Simulation summary

| Compound | Symmetry | System | Method | Remark | Result |
|---|---|---|---|---|---|
| Fe3Si4 | I4/mmm | - | PBEsol | - | second-order elastic constant C13 134.5 GPa; second-order elastic constant C33 408.8 GPa; second-order elastic constant C44 49.96 GPa; maximum site-projected spin moment 0.764 μ_B; VRH Poisson's ratio 0.341; longitudinal wave velocity of the polycrystalline aggregate 7.290 km s⁻¹ |
| Na2Mg2SbBi | No. 99 | - | PBEsol | without LO-TO splitting | highest optical phonon frequency at Γ 270 cm⁻¹ |
| AgAuF6 | No. 149 | - | r2SCAN | doubtful | hole effective mass (harmonic mean over directions) 1.272 mₑ |
| ScLuTe2BrCl | No. 25 | (001) biaxial strain, ε∥ = +3%, ε⊥ = 0 | rVV10 | without LO-TO splitting | highest optical phonon frequency at Γ 245 cm⁻¹ |
| ScTaO4 | I41md | - | PBEsol | - | hole effective mass (harmonic mean over directions) 2.204 mₑ; Hill-averaged shear modulus GH 94.71 GPa; Hill Young's modulus EH 246.7 GPa; second-order elastic constant C11 433.2 GPa; second-order elastic constant C12 22.48 GPa |
| normal spinel Mg2TiO4 | Fd-3m | - | rigid-ion Morse (force field) | - | V/N 10.8 Å³ per atom |
| CuYSn | P63mc | - | HSE06 | - | V/N 21.6 Å³ per atom |
| Ag2CsFrTe2 | No. 164 | - | PET-MAD-S 1.6 (machine-learned potential) | without LO-TO splitting | highest optical phonon frequency at Γ 124 cm⁻¹ |
| In3NAs2 | No. 156 | (10-10) biaxial strain, ε∥ = +2%, ε⊥ = 0 | PBEsol | without LO-TO splitting | highest optical phonon frequency at Γ 465 cm⁻¹ |
| PtHf4S6Se4 | No. 156 | - | rVV10 | - | V/N 23.3 Å³ per atom |
| CuRhZrSc | No. 216 | - | TM | - | near-Fermi-level density of states (DOS, window half-width ≈ 0.2 eV) 0.744 states/eV per atom; avg. Fermi velocity vF 3.937 10⁵ m/s |
| Ta2Ti3VC3 | P3m1 | - | HSE06 | - | calculated energy band gap 0.00 eV |
| ZrBi2PbO6 | No. 146 | - | HSE06 | - | E_f -1.73 eV per atom |
| Cd5ZnNi4Pd2 | No. 139 | 4.5 GPa | HSE06 | - | V/N 14.6 Å³ per atom |
| GaIn3Mg4 | No. 123 | - | HSE06 | doubtful: it includes the strain energy of another functional's geometry | E_f -0.11 eV per atom |
| W3Te | No. 223 | - | LDA | - | E_f 0.73 eV per atom |
| AgV3 | No. 65 | - | LDA | - | E_f 0.12 eV per atom |
| Be3MgS2Te2 | No. 160 | - | PBEsol | - | lowest ω_opt(Γ) (< 0 if imaginary) 32.20 cm⁻¹ |
| half-Heusler SnPtZr | - | -3% [001] uniaxial strain | HSE06 | - | calculated smallest direct gap 2.042 eV; strain-induced change in total energy 11.04 meV atom⁻¹; uniaxial stress (tension positive) -5.523 GPa |
| V2Fe | P-3m1 | - | PET-OMat-S (machine-learned potential) | - | Hill-averaged shear modulus GH 85.60 GPa; Hill Young's modulus EH 224.4 GPa; second-order elastic constant C11 302.7 GPa; second-order elastic constant C12 134.0 GPa; second-order elastic constant C13 153.5 GPa; second-order elastic constant C33 289.7 GPa |
| Au2Nb3Ta | No. 38 | - | HISS | - | calculated energy band gap 0.00 eV |
| GaZn2Ir4Mg | No. 123 | - | PBEsol | without LO-TO splitting | highest optical phonon frequency at Γ 349 cm⁻¹ |
| Al2Cu3Ag2 | No. 12 | -3% [001] uniaxial strain | PET-MAD-S 1.6 (machine-learned potential) | - | V/N 13.8 Å³ per atom |
| aluminum vanadate | No. 63 | - | LDA | - | hole effective mass (harmonic mean over directions) 1.831 mₑ |